DFT results

derived from HSE06 and from an estimate of the branch point (r²SCAN+rVV10) gives zinc-blende gallium(III) arsenide a shifted CNL position E_CNL − E_V of 0.455 eV.

derived from HSE06 and from an estimate of the branch point (r²SCAN+rVV10) gives anti-Ruddlesden–Popper Ca4As2O (I4/mmm) a shifted CNL position E_CNL − E_V of 0.962 eV.

derived from HSE06 and from an estimate of the branch point (r²SCAN+rVV10) predicts that chalcopyrite CdSnP2 (I-42d) has a shifted CNL position E_CNL − E_V of 0.476 eV.

derived from HSE06 and from an estimate of the branch point (r²SCAN) predicts that CdBeS2 (Pna21) has a shifted CNL position E_CNL − E_V of 1.933 eV.